First-principles data

We ran ωB97M-V/SMD//B3LYP-D4 on the first transition state in the aqueous cleavage of the Si-C bond of Si(OH)3-CH3 (a cluster model of a low-k organosilicate) by water (3 further explicit waters, in pure water, associative path; at this point: Si-O forms and 2 H transfers) and found that its Si-C Wiberg bond order (bond to the leaving group) is 0.77, its intrinsic atomic orbital charge on the central Si is 1.77 e, its intrinsic atomic orbital charge on the leaving C is -0.92 e and its Si-O Wiberg bond order (forming bond) is 0.47.

When the reaction of HF with SiF3–OSi(OH)F2 (model compound for SiO2) that cleaves the Si–O linkage in aqueous solution (with 3 extra explicit water molecules and 1 M etchant, via an associative route) is calculated with ωB97M-V/SMD//B3LYP-D4 (remark: this method missed its lab check), the Gibbs energy of the fourth transition state relative to the separated reactants (Si-O breaks and H transfer, 25 °C) is 5.8 kJ/mol and the Gibbs energy of the product complex relative to the separated reactants (25 °C) is 4.5 kJ/mol.

We ran r2SCAN+rVV10 on rev-vdW-DF2 geometries on an ordered monolayer of the thiol C7H8S (R-SH → RS* + H*, R = benzyl, H* on a surface anion) on pristine (-111) facet of monoclinic-phase HfO2 (coverage 4.58 molecules nm⁻², 2 per surface cell) (remark: not checked against measurements; protons moved, so the layer isn't quite the equation's product) and found that its reaction energy per molecule (from the uncoated surface and the gas, negative if favourable) is -1.72 eV.

We ran CCSD(T)//ωB97X-D3(BJ) on the gas-phase dissociation GaMe(OEt) → GaMe + OEt (remark: not checked against measurements; a structure keeps a stray imaginary mode) and found that its bond dissociation energy at 0 K is 2.34 eV.

When hydrogen interstitial (H_i) in a-InGaZnO4 quenched at a rate of 3 K/ps (averaged over O sites with 2 In + 1 Zn neighbours) is calculated with DFT-r2SCAN (remark: a learned potential made the glass; not checked against measurements), the energy relative to the average O site (charge +1) is -0.33 eV.

We ran harmonic transition-state theory on RPBE//rev-vdW-DF2 on the surface reaction CH2CCHC_ads → CHCCHC_ads + H_ads on single-crystal Ni(111) and found that its log10 of the forward rate constant in s⁻¹ (200 °C) is 6.9, its log10 of the forward rate constant in s⁻¹ (300 °C) is 8.0, its log10 of the forward rate constant in s⁻¹ (400 °C) is 8.8 and its log10 of the backward rate constant in s⁻¹ (300 °C, per site at unit coverages) is 6.0.

We ran ωB97M-V//ωB97X-D3(BJ) on the gas-phase dissociative ionization e⁻ + TaCl3(OiPr) → TaCl2(OiPr)⁺ + Cl + 2 e⁻ (remark: not checked against measurements) and found that its thermochemical threshold energy at 0 K is 11.05 eV.

We ran r2SCAN+rVV10 on a surface Si atom (bonded to 2 Si, and to O of the adsorbate; 0.6 Å below the adsorbate-free surface's top heavy atom) beside reacted MoO2Cl2 (split into ClMoO2 (on Ge and Si) and Cl (on Si)) on buckled-dimer Si0.5Ge0.5(100)p(2×2) surface without adsorbates (θ = 0.82 nm⁻²) (remark: one random arrangement of the alloy; other products may be lower) and found that its shortest bond length Si-Si is 2.35 Å, its longest bond length Si-Si is 2.37 Å and its bond length Si-O (to the adsorbate) is 1.68 Å.